First-principles data

initially clean AlN(10-10) with 9.7 adsorbed HCl molecules per nm², reaction HCl(g) → HCl(surface, split or whole), surface area of 0.93 nm² per cell | (RPA+rSE)@PBEsol//r2SCAN+rVV10 (remark: not checked against measurements; a rebuilt layer, which a real surface needn't reach) | avg. reaction energy, zero to current coverage: -2.19 eV
(100)-(2×1) Si0.5Ge0.5 with a single H on each dimer atom, after trading 3.3 H per nm² for Cl, reaction H(surface) + HCl(g) → Cl(surface) + H2(g), surface area of 1.23 nm² per cell | RPBE//r2SCAN+rVV10 (remark: r2SCAN+rVV10 missed its lab check on metals; one random arrangement of the alloy) | avg. reaction energy, zero to current coverage: -0.66 eV | incremental reaction energy, averaged from 1.6 per nm² up to this coverage: -0.65 eV
Si(111) bearing one Cl per top Si atom, following adsorption of 6.9 Cl per nm², reaction HCl(g) → Cl(surface) + 1/2 H2(g), surface area of 1.15 nm² per cell | r2SCAN+rVV10 (remark: this method missed its lab check on metals; a rebuilt layer, which a real surface needn't reach) | avg. reaction energy, zero to current coverage: -0.30 eV
aminated m-HfO2(001) (3.8 μ-NH2/nm², 3.8 μ-OH/nm²) + 1.9 adsorbed HCl/nm², reaction HCl(g) → HCl(surface, split or whole), surface area of 1.05 nm² per cell | RPBE//r2SCAN+rVV10 (remark: not checked against measurements; a rebuilt layer, which a real surface needn't reach; the starting surface has a lower form) | avg. reaction energy, zero to current coverage: -1.59 eV | incremental reaction energy, averaged from 0.9 per nm² up to this coverage: -1.36 eV